Simulation summary

low-density amorphous structure of InGaZnO<sub>4</sub> at 5.53 grams per cubic centimetre, Zn atom (bonded to 4 O; to 5 O without the defect; 3.12 Å from the defect) at an O vacancy (charge +2; the missing O was bonded to 2 In and 1 Ga; nearest metals In at 2.5 Å, Ga at 3.0 Å, In at 3.0 Å, Zn at 3.1 Å and In at 3.3 Å) by r²SCAN (remark: such values missed their lab check; a learned potential made the glass) -> ⁶⁷Zn quadrupole coupling C_Q (eQV_zz/h) 25.3 MHz, EFG tensor asymmetry 0.30